{"compound": "cubic Y2O3", "space_group": "Ia-3", "system": "Al on Y's site next to a vacancy of O, charge +1, spin 1/2, on the Y site with 6 O at a mean 2.28 Å, about C1 symmetry, nucleus: Y with 5 O at 2.20 to 2.34 Å, 4.1 Å from the atom with the most spin", "method": "DD-PBE0 on HSE06 geometries", "atomic spin population (Voronoi partitioning) [electrons]": 0.217}
{"compound": "cubic diamond (carbon)", "system": "Ge_C-Mg_C, charge +1, spin 1/2, about Cs symmetry, nucleus: Mg with 9 C at 1.83 to 2.12 Å and 1 Ge at 2.25 Å, part of the defect, 1.86 Å from the atom with the most spin", "method": "r2SCAN on HSE06 geometries", "remark": "the isotropic part lacks core polarization", "²⁵Mg isotropic hyperfine coupling constant [MHz]": -0.41, "²⁵Mg axial hyperfine parameter b (A∥ = a + 2b) [MHz]": -2.25}
{"compound": "α-quartz SiO2(10-10) with 7.6 vicinal silanols per nm²", "system": "band of the rock of CH3 bonded to Si (mixed with the antisymmetric Si-C stretch of CH3 bonded to Si; motion of the slab's own bonds; the 3rd highest in wavenumber of 3 such; 2 modes per cell) at the reacting site after the step O-H* + SiMe3(NMe2) → O-SiMe3* + HNMe2, 1.3 nm² per periodic cell", "method": "r2SCAN+rVV10", "remark": "such values missed their lab check in r2SCAN+rVV10; the product may have lower forms; less sure, as it couples to atoms that were held", "minimum harmonic wavenumber among the band's modes [cm-1]": 669, "max. harmonic freq. in the band [cm-1]": 695}
{"compound": "wurtzite gallium nitride", "space_group": "P6_3mc", "system": "Sc_Ga-N_i, charge -1, atom: Ga with 5 N at 1.96 to 2.17 Å, 2.2 Å from the defect", "method": "HSE06 ΔSCF on r2SCAN geometries", "remark": "such values missed their lab check, which had only other elements", "Ga 2p core-level shift relative to the perfect crystal [eV]": -0.71}
{"compound": "RuAl (CsCl-type) Σ9[1-10](221) STGB with P on Ru sites", "system": "segregant areal density 1.25 nm^-2", "method": "r2SCAN + Landauer transport", "remark": "this method missed its lab check on pure metals' clean boundaries; may not be converged", "segregation-induced change in GB specific resistance [fΩ m²]": 0.274, "area-normalized resistance [fΩ m²]": 1.12, "average electron reflection coefficient [%]": 60.8, "Landauer conductance per unit area [×10¹⁵ S/m²]": 0.5404}
{"compound": "orthorhombic Hf0.5Zr0.5O2 film between (001)-oriented tungsten electrodes, with 6.0 extra oxygen atoms per square nanometer", "system": "Zr atom (bonded to 6 O at 2.07 to 2.19 Å and 1 F at 2.10 Å; bonded to the added F; 2.9 Å into the orthorhombic Hf0.5Zr0.5O2 from the electrode's outer plane that the polarization points towards) at interstitial F (2.5 Å into the orthorhombic Hf0.5Zr0.5O2 from the electrode's outer plane that the polarization points towards) in a stack", "method": "PBEsol ΔSCF on r2SCAN geometries", "remark": "atoms' shifts narrowly missed their lab check; one small model of the interface; the stack has a lower, rebuilt form; includes a wider rearrangement of the stack; a final state screened by an electron from the metal, up to 1 eV under the poorly screened one; the oxide's binding energies are probably too high", "Zr 3d XPS binding energy difference (solid vs. Fermi level minus gas-phase ZrF4 vs. vacuum level) [eV]": -9.31}
{"compound": "amorphous indium zinc oxide with an atomic In:Zn ratio of 1:2", "system": "O atom (of a hydroxyl; neighbours In at 2.12 Å (which has 6 O), In at 2.14 Å (6 O); H at 0.978 Å; 0.98 Å from the defect) at interstitial H (charge +1; as a hydroxyl; nearest metals Zn at 2.3 Å, In at 2.5 Å, In at 2.6 Å, In at 2.8 Å and In at 2.9 Å), broadened by 1 eV, energy scale aligned to the experimental peak of ZnO", "method": "LAK with a full core hole on r2SCAN geometries", "remark": "not checked against measurements; a learned potential made the glass", "O K-edge XANES peak height (absolute cross section, peak 1 of 4) [Mb]": 0.68, "σ_abs at O K-edge peak 2 of 4 [Mb]": 1.01, "σ_peak (O K-edge XAS, peak 3 of 4) [Mb]": 0.98, "photoabsorption cross-section σ at O K-edge peak 4 of 4 [Mb]": 0.99}
{"compound": "Ir(111), with a quarter layer of O in fcc hollows (2×2)", "system": "Cl atom (in ClSn; bonded to Sn) of reacted SnCl4 (split into ClSn (on Ir) and 3 × Cl (on Ir)), coverage 0.98 per nm²", "method": "r2SCAN ΔSCF on r2SCAN+rVV10 geometries", "remark": "not checked against measurements; other products may be lower", "Cl 2p3/2 BE shift (after adding the work function of the surface without adsorbates, reference: Cl attached to Sn in SnCl4 vapor) [eV]": -2.82, "Cl 2p3/2 BE shift, initial-state part (adsorbate-free surface WF added, reference: Cl bonded to Sn in gas-phase SnCl4) [eV]": -0.27, "Cl 2p3/2 BE shift due to final-state effects, referenced to Cl bound to Sn in SnCl4 vapor (WF of the adsorbate-free surface added to the BE) [eV]": -2.55}
{"compound": "Al3Li", "space_group": "Pm-3m", "system": "Cl_i", "method": "RPBE + defect scattering theory", "remark": "not checked against measurements; less reliable, as a host atom has left its site", "residual resistivity per atomic percent in the dilute limit [μΩ cm per at.%]": 13.1}
{"compound": "Mg at the coincidence interface of Ru(0001) with Si-terminated 3C-SiC(111)", "system": "one solute atom per 0.76 nm², matched at 4:3 surface cells, rotated by 30°, SiC strained by 1.4% and 1.4%", "method": "r2SCAN", "remark": "this method missed its lab check; an idealized interface, with no sites tried inside the SiC; includes a transfer of charge that parted faces wouldn't have", "solute-induced change in the work of separation per solute atom in the Rice-Wang model, solute on the SiC side after fracture (negative = embrittling) [eV]": -0.49, "change in ideal work of separation per unit area on solute segregation, solute remaining on the SiC surface [J m⁻²]": -0.10}
{"compound": "the second transition state in the aqueous cleavage of the Si-H bond of SiH(NH2)2-H (a cluster model of hydrogen-rich nitride or polysilazane) by water", "system": "3 further explicit waters, in pure water, associative path; at this point: 2 H transfers", "method": "B3LYP-D4/C-PCM", "distance between the central Si and the leaving H [angstrom]": 1.483, "absolute value of the imaginary frequency [cm-1]": 414}
{"compound": "amorphous indium zinc oxide with an atomic In:Zn ratio of 1:3", "system": "O atom (neighbours Zn at 1.96 Å (which has 4 O), In at 2.08 Å (5 O), In at 2.15 Å (6 O), Zn at 2.26 Å (4 O)), non-defective cell, melt-quench realization 5, spectrum broadened by 1 eV, photon energies calibrated using the experimental ZnO peak", "method": "LAK with a full core hole on r2SCAN geometries", "remark": "such values missed their lab check; a learned potential made the glass", "E_onset (O K-edge, σ = 0.25 Mb) [eV]": 531.46, "E_centroid (O K-edge XAS, 528–548 eV) [eV]": 538.05, "O K-edge XAS peak position (1st of 3 peaks) [eV]": 534.0, "O K-edge absorption peak energy (2nd of 3 peaks) [eV]": 537.6, "photon energy at the 3rd of 3 O K-edge absorption maxima [eV]": 541.1}
{"compound": "4H-SiC", "space_group": "P63mc", "system": "Cl on C's site next to Sc on Si's site, 4H polytype, charge -1, spin 1/2, on the hexagonal site of C and the quasi-cubic site of Si, about C1 symmetry, nucleus: Si with 3 C at 1.83 to 1.84 Å, 1 Cl at 2.38 Å and 3 Si at 2.63 to 2.64 Å, with the most spin", "method": "DD-PBE0 on HSE06 geometries", "atomic spin population (Voronoi partitioning) [electrons]": 0.292}
{"compound": "hydroxylated (0001) slab of wurtzite ZnO (bridging OH: 5.6 nm⁻²)", "system": "surface Zn atom (bonded to 4 O; 1.2 Å below the adsorbate-free surface's top heavy atom) beside intact adsorbed iPrOH, coverage 0.92 × 10¹⁴ cm⁻²", "method": "PBEsol ΔSCF on r2SCAN+rVV10 geometries", "remark": "the slab has an unscreened polarization field; the slab's own field lowers the top's lines by roughly 0.2 eV against the substrate's; at best metastable, as a reacted form is lower; a bond of the surface opens", "Zn 2p3/2 core-level shift with respect to the substrate line [eV]": 0.10}
{"compound": "tetragonal SrTiO3(001) exposing a bare TiO2 surface plane", "system": "etch step *TiF3 + HF(g) → *TiF3-F + H (on 1 O), where F is shared with Ti, Sr and Sr (HF splitting its H-F bond; once the site has reacted with 3 HF), 1.21 nm² slab cell", "method": "ωB97M-V//r2SCAN+rVV10", "remark": "not checked against measurements", "binding energy of the reactant on the surface before reaction (negative if bound) [eV]": -0.93}
{"compound": "amorphous mixed oxide of indium, gallium and zinc in the atomic proportions 4:1:1", "system": "O atom (bonded to 3 In at 2.03 to 2.14 Å), quenched structure 5, no defects", "method": "LAK on r2SCAN geometries", "remark": "such values missed their lab check; a learned potential made the glass", "¹⁷O C_Q [MHz]": 4.64}
{"compound": "beta-Ga2O3", "space_group": "C2/m", "system": "Tc on Ga's site, charge +1, spin 3/2, on the Ga site with 6 O at a mean 2.00 Å, about Cs symmetry, nucleus: Ga with 4 O at 1.82 to 1.89 Å, 3.36 Å from the atom with the most spin", "method": "r2SCAN on HSE06 geometries", "remark": "the isotropic part lacks core polarization; in a test radical the isotropic part was over 25% off the all-electron value", "A_iso(⁶⁹Ga) [MHz]": 15.4, "dipolar hyperfine coupling T(⁶⁹Ga) (A∥ = A_iso + 2T) [MHz]": 1.09}
{"compound": "La2O3 in the amorphous state", "system": "reaction La-O + H2O → La-OH + H-O of one molecule with one La-O bond, one typical site: 2.34 Å bond, attacked La with 7 O neighbors, leaving O with 4 La neighbors, angles to the bond 96°, 102° and 102°", "method": "PBE0-D3(BJ) on r2SCAN+rVV10 geometries", "remark": "a learned potential made the glass", "calculated E_LUMO − E_HOMO at Γ for the starting cell without the molecule [eV]": 5.65, "calculated Γ-point band gap of the supercell in the pre-reaction complex [eV]": 5.70}
{"compound": "amorphous In-Ga oxide (In:Ga = 1:1)", "system": "O atom (bonded to 1 In and 2 Ga at 1.83 to 2.08 Å), defect-free, quenched sample 6", "method": "r2SCAN with semicore states", "remark": "such values missed their lab check; a learned potential made the glass", "¹⁷O C_Q [MHz]": 5.54}
{"compound": "amorphous mixed oxide of indium, gallium and zinc in the atomic proportions 10:1:1", "system": "In atom (bonded to 5 O and 1 H; to 5 O without the defect; 2.13 Å from the defect) at an O vacancy holding one H (charge -1; as H on metal; the missing O was bonded to 3 In and 1 Ga; nearest metals In at 1.8 Å, Ga at 1.9 Å, In at 2.4 Å, In at 2.8 Å and In at 3.4 Å)", "method": "LAK on r2SCAN geometries", "remark": "such values missed their lab check, which had only other elements; a learned potential made the glass; it may ionize in a larger cell; metals trap two of the electrons, and in HSE06 such forms are almost never as stable as charge +1", "¹¹⁵In C_Q [MHz]": -298}
{"compound": "hydroxylated m-HfO2(-111) (2.3 terminal OH and 2.3 μ-OH per nm²)", "system": "band of the antisymmetric C-H stretch of CH2 bonded to two C (mixed with the antisymmetric C-H stretch of CH2 bonded to C and Si; one mode per cell) at the reacting site after the step O-H* + Si(nPr)Cl3 → O-Si(nPr)Cl2* + HCl, 1.3 nm² per periodic cell", "method": "PBEsol", "remark": "not checked against measurements; the product may have lower forms; rough, from few k-points", "sum of the two in-plane components of the infrared intensity per cell [km/mol]": 0.2}
{"compound": "an As dangling bond (backed by one Al, one Ga and one In) with added NH2 near the interface of Al2O3 on As-terminated In0.5Ga0.5As(001)", "system": "0.8 Å into the In0.5Ga0.5As from interface 2, the lower As-terminated (001) face of In0.5Ga0.5As against Al2O3", "method": "HSE06", "remark": "one site in one model; the defect moves or rebonds away from this site; the site was built around H, so may be tight; a lower structure may be missing; the passivant also bonds to other atoms; not checked against measurements", "passivation ΔE referenced to molecular N2 and H2, midgap Fermi level of In0.5Ga0.5As, negative if exothermic [eV]": -1.07, "ΔE_r of passivation by NH3 releasing 1/2 H2 (ΔE_r < 0 exothermic), E_F = midgap of In0.5Ga0.5As [eV]": 0.04}
{"compound": "aqueous-phase Ge–Si bond scission by HF + H3O⁺ in the SiGe model cluster GeH2(SiH3)-SiH3", "system": "dissociative (D) path, 3 added explicit waters, 1 M preassembled etchant", "method": "PBE0-D3(BJ)/SMD//B3LYP-D4", "remark": "this method missed its lab check; ωB97M-V's barriers for Ge and SiGe are far above those from measured etch rates", "maximum Gibbs energy rise from the reactants or any minimum to a later transition state at 25 °C [kJ/mol]": 186.0, "log10 k (Eyring, per bond, k in s⁻¹, 25 °C, 1 M preassociated etchant)": -19.8}
{"compound": "monoclinic zirconia", "system": "Ga_Zr-Vac_O, charge +2, spin 1/2, on the O site with 3 Zr at a mean 2.09 Å, about C1 symmetry, nucleus: O with 3 Zr at 2.02 to 2.26 Å, 2.54 Å from the atom with the most spin", "method": "r2SCAN on HSE06 geometries", "remark": "in a test radical the isotropic part was over 25% off the all-electron value", "isotropic ¹⁷O hyperfine constant A_iso [MHz]": -22.5, "anisotropic ¹⁷O hyperfine coupling constant b (A∥ = a + 2b) [MHz]": -16.1}